First-principles data

When 21H-SiC [P3m1] (+3% biaxial strain in the (0001) plane) is calculated with HSE06, the calculated smallest direct gap is 3.629 eV. In the lab, unstrained SiC (3C, F-43m) shows a smallest direct gap of 6.0 eV (298 K).
We ran HSE06@PBE on ordered Sn$_{0.5}$Ge$_{0.5}$Se$_{0.25}$Te$_{0.75}$ [Cm, No. 8] (+4.5% [010]/[001] shear strain) and found that its calculated smallest direct gap is 0.743 eV.
We ran RS-DDH on Ge$_{2}$S$_{3}$H$_{2}$ [R$\bar{3}$, No. 148] and found that its calculated smallest direct gap is 4.475 eV.
We ran N12 on Cu2BiAlSe4 [I-42m] and found that its calculated smallest direct gap is 0.803 eV.